DFT (r2SCAN) predicts that HfAl4C4 (P-3m1) has a ratio of the two largest principal plasma energies (smaller/larger) of 1, a solar absorptance of a flat surface of 71 %, a T_vis (daylight, 10 nm thick film) of 50 %, a −ε′/ε″ (633 nm) of 0.00, a reflectance at 633 nm of 34 % and a reflectance difference between polarizations at 633 nm of 3 points.